Calculated properties

## Ga4Bi3As (P-43m), (110) surface plane
r2SCAN+rVV10 results
surface energy: 0.54 J/m2

## Sc2SiO5 (scandium oxyorthosilicate) (P-1), (011) surface plane
r2SCAN meta-GGA results
surface energy: 1.34 J/m2

## Cs2Bi2O5 (Imma), (130) surface plane
r2SCAN meta-GGA results
remark: perhaps lowered by a distortion
surface energy: 0.27 J/m2

## Y2O2Te (yttrium oxytelluride) (C2/c), (100) surface plane
r2SCAN meta-GGA results
surface energy: 0.70 J/m2

## Mn2Pd5Cu (I4/mmm), (101) surface
r2SCAN meta-GGA results
surface energy: 1.52 J/m2

## La3AsS6 (Cmc21), (021) surface
r2SCAN+rVV10 results
surface energy: 0.57 J/m2

## Ca11Al14O32 (C2), (20-1) surface plane
r2SCAN meta-GGA results
remark: may be polar
surface energy: 1.30 J/m2

## Ho2Re2C3 (C2/m), (001) surface plane
r2SCAN meta-GGA results
surface energy: 1.82 J/m2